Simulation summary

KClO4 [Pnma]; DD-r2SCANH; offset of the lowest direct gap above the band gap computed with DD-r²SCANH: 0.04 eV
ScBr₃ [R-3c, no. 167]; DD-r2SCANH with spin-orbit coupling; offset of the lowest direct gap above the band gap computed with DD-r²SCANH: 0.04 eV